Calculated properties

bilayer of a-HfO2 on top of a-SiO2, Hf atom (bonded to 1 H at 1.93 Å and 6 O at 1.96 to 2.42 Å; bonded to the added H; 1.4 Å into the amorphous HfO2 from the interface) at interstitial H (charge -1; 3.0 Å into the amorphous HfO2 from the interface) in a stack
functional: PBEsol ΔSCF on HSE06 geometries
remark: atoms' shifts narrowly missed their lab check; one small model of the interface; the frozen core made Hf's shifts 21% too large in test molecules
EB(Hf 4f, with defect) − EB(Hf 4f, same atom without defect): -0.59 eV
Hf 4f core-level shift in the initial-state approximation, with respect to the same atom in the absence of the defect: -0.47 eV
ΔEB^final(Hf 4f), screening term only, vs. the same atom without the defect: -0.12 eV

cubic indium oxide, nearest-neighbor Si_In–O_i pair, net charge +1, at the In lattice position having 6 O atoms 2.13 to 2.23 Å away
functional: r²SCAN
remark: such values missed their lab check
O 1s BE shift vs. defect-free bulk in the initial-state approximation (single atom 2.5 Å from the defect centre, higher-valued of 2 environments at this distance): 0.67 eV
initial-state O 1s BE shift vs. pristine bulk (one atom, 3.4 Å from defect center): 0.33 eV
initial-state O 1s BE shift vs. pristine bulk (one atom, 3.8 Å from defect center): 0.27 eV
initial-state O 1s BE shift vs. pristine bulk (one atom, 3.9 Å from defect center): 0.29 eV

zinc–cadmium neutral-atom pair in isolation, lowest state identified, negative values mean the cadmium end is negative
functional: scalar-relativistic r2SCAN
μ(R = 0.35 Å): 0.04 D
μ(R = 0.4 Å): 1.31 D
μ(R = 0.45 Å): 3.00 D
μ(R = 0.5 Å): -1.50 D
μ(R = 0.6 Å): -1.72 D
μ(R = 0.7 Å): -1.73 D

aqueous-phase hydrolysis of the Si-O linkage by H3O⁺ in the Si(OSiH3)2(OCH3)-OSiH3 cluster representing SiO2, associative pathway, 3 additional explicit waters, etchant concentration 1 mol/L
functional: ωB97M-V/C-PCM//B3LYP-D4
remark: this method missed its lab check; probably too high, as the hydronium must stay beside the bond
Δ‡G at 25 °C (greatest increase from the reactants or any preceding local minimum): 92.1 kJ mol⁻¹
log10(k_Eyring/s⁻¹) per bond at 25 °C with 1 mol/L etchant: -3.3

the reaction IrCl(CO)3* + AlH2* → Ir(CO)3* + AlH2Cl* on Al/Ir-terminated IrAl(110)
functional: RPBE//rev-vdW-DF2
remark: a bond is so stretched that an adsorbate may be little more than its pieces; the barrier may be far too high, as the path may not begin at the reactant's lowest pose; only an estimate, as no saddle converged
transition-state energy relative to the separately adsorbed reactants: 0.80 eV

gas-phase ion-pair formation e⁻ + CF3C≡CF → C3F3⁺ + F⁻ + e⁻, parent molecule: tetrafluoropropyne
functional: CCSD(T)//ωB97X-D3(BJ)
remark: not checked against measurements
thermochemical threshold Eth(0 K): 9.79 eV

In-Ga-Zn oxide (amorphous, 1:2:1 metal atomic ratio), O atom (bonded to 2 In and 1 Ga at 1.93 to 2.21 Å), defect-free, melt-quenched sample 1
functional: HSE06 on r2SCAN geometries
remark: such values missed their lab check; a learned potential made the glass; the sign means little, as η is near 1
electric quadrupole coupling constant C_Q of the O-17 nucleus: -3.48 MHz

zinc-blende GaAs (F-43m), As on Ga's site, in its lowest form at each charge
functional: r²SCAN
triply degenerate eigenvalue of the elastic dipole tensor (q = 0, > 0 for dilatation of the crystal): 5.2 eV

bare Ru(0001) surface, band of the antisymmetric deformation of CH3 bonded to Ru and Si (the lower in wavenumber of 2 such; 2 modes per cell) at the reacting site before the step Cl* + SiMe3* → SiMe3Cl (earlier: SiMe3Cl dissociates at its bond to Cl), cell area 1.0 nm²
functional: r2SCAN+rVV10
remark: such values missed their lab check in r2SCAN+rVV10
intensity-weighted ⟨ν̃_harm⟩: 1328 1/cm
harmonic vibrational frequency upon H-to-D isotopic substitution: 954 1/cm

InGaZnO4 in a low-density amorphous state at 5.24 g/cm³, O atom (bonded to 1 In, 1 Ga and 1 Zn; 2.59 Å from the defect) at an O vacancy (charge 0; the missing O was bonded to 2 Ga and 2 Zn; nearest metals Ga at 1.5 Å, Ga at 1.6 Å, Zn at 2.5 Å, Zn at 3.3 Å and Zn at 3.6 Å)
functional: HSE06 on r2SCAN geometries
remark: such values missed their lab check; a learned potential made the glass
electric quadrupole coupling constant C_Q of the O-17 nucleus: 5.57 MHz

gas-phase dissociative electron attachment e⁻ + GaMe(NEt2) → GaMe + NEt2⁻
functional: r2SCAN-D4//ωB97X-D3(BJ)
remark: not checked against measurements
thermochemical threshold Eth(0 K): 0.94 eV

the gas-phase dissociative electron attachment e⁻ + BHCl2 → BHCl⁻ + Cl
functional: CCSD(T)//ωB97X-D3(BJ)
remark: not checked against measurements
thermochemical threshold Eth(0 K): 4.46 eV

elementary step C2H5* + O* → C2H4* + OH* on Pt(111)
functional: optB88-vdW//rev-vdW-DF2
remark: the same calculation in rev-vdW-DF2 missed its lab check
transition-state energy relative to the separately adsorbed reactants: 1.29 eV

bare Co(0001), reaction [C5H14NSi]* + HfCl4 → Cl* + [C5H14NSi]HfCl3* at a full inhibitor layer of (dimethylamino)trimethylsilane (bound by SiMe3(NMe2) → SiC5H14N* + ½ H2; 2.0 per nm²), 1.47 nm² cell, gas at 10 Pa
functional: transition-state theory on optB88-vdW//r2SCAN+rVV10
remark: not checked against measurements; from a constrained structure, not a true saddle; the rate leaves out the wait in a deeper state, so may be far too fast; the top may be a constrained point on the way into the layer; with estimated vibrations
log10 of the net rate per site in s⁻¹ at 150 °C, ignoring competing reactions: 4.2
log10 of the net rate per site in s⁻¹ at 250 °C, ignoring competing reactions: 4.1
log10 of the net rate per site in s⁻¹ at 350 °C, ignoring competing reactions: 2.1

otherwise H-passivated Si(110) surface, reaction SiCl2(g) → SiCl2* (addition to dangling bonds; the Si atom bridges the two sites) at two bonded surface atoms (bare Ge and bare Ge), 1.25 nm² surface cell
functional: HSE06-D3(BJ)//r2SCAN+rVV10 with a CCSD(T) cluster correction
remark: not checked against measurements
reaction energy with the separated reactants as the zero of energy, to the product: -1.87 eV

*CH3C(CH3)N → *CH3C(CH2)N + *H over Mo(321)
functional: rev-vdW-DF2
remark: not checked against measurements
reaction energy at infinite separation of the adsorbed species: -0.76 eV